| crystal | space group | case | functional | remark | result |
|---|---|---|---|---|---|
| monoclinic Mo3 Nb1 S8 | Cm, #8 | - | r²SCAN | - | density of states within about 0.4 eV of the Fermi level 0.280 states/eV per atom |
| SrCa3Hf4Sb8 | R-3m | - | r²SCAN | - | density of states within about 0.4 eV of the Fermi level 0.191 states/eV per atom; energy of mixing from CaHfSb2 and SrHfSb2 in the R-3m structure 4.645 meV/atom |
| (11-20) rhombohedral Ag2 Al4 Ga1 surface | R-3m, #166 | 4.5 Å thick film | HSE06 | - | density of states within about 0.2 eV of the Fermi level 0.294 states/eV per atom |
| (101) tetragonal Al2 Co3 W1 surface | P4/mmm, #123 | 10.5 Å thick film | optB88-vdW | - | net magnetic moment 0.1 μB per atom |
| rhombohedral Br6 Ca1 Li2 Mg1 | R3, #146 | - | MS2 | doubtful: it includes the strain energy of another functional's geometry | formation energy -1.8 eV per atom |
| tetragonal Cl4 Pa1 | I41/amd, #141 | - | PBEsol+SOC | doubtful | net magnetic moment 0.1 μB per atom |
| tetragonal Ge1 P1 Pd2 Sr1 | I4mm, #107 | lithium on the palladium site, 1 out of 10 | r2SCAN+SOC | doubtful: it includes the strain energy of another functional's geometry | substitution energy -0.1 eV |
| 2H-NbSe2 | P63/mmc, #194 | neutral niobium vacancy, 24-atom simulation cell | LDA | - | density of states within about 0.4 eV of the Fermi level 0.621 states/eV per atom |
| tetragonal Ag2 Ge1 Te4 Zn1 | I-4, #82 | - | HSE06 | - | calculated gap between filled and empty levels 0.915 eV |
| (11-20) hexagonal As1 Ir1 Zr1 surface | P-6m2, #187 | 6.5 Å thick film | GGA-PBEsol | - | work function 4.1 eV |
| triclinic As1 In6 Sb5 | P1, #1 | - | HSE06 | - | calculated gap between filled and empty levels 0.057 eV |
| (001) tetragonal Cu4 Ni1 Pt4 surface | I4/mmm, #139 | 7.3 Å thick film | HSE06 | - | density of states within about 0.2 eV of the Fermi level 0.468 states/eV per atom |